{"compound": "SnS-type Janus monolayer SnSiS2 having Si–S atoms on the top face and Sn–S atoms on the bottom face", "system": "relaxed from a polar initial structure", "method": "DFT (LDA)", "remark": "not checked against measurements; another form is lower than the polar one", "lattice constant along the armchair axis [Å]": 4.274, "lattice constant along the zigzag axis [Å]": 3.620, "thickness between its outer atomic planes [Å]": 2.74, "polar displacement of the metals along the armchair axis [Å]": 0.471, "in-plane 2D polarization [pC/m]": 438, "electrostatic potential step (vacuum above minus below) [V]": -1.012}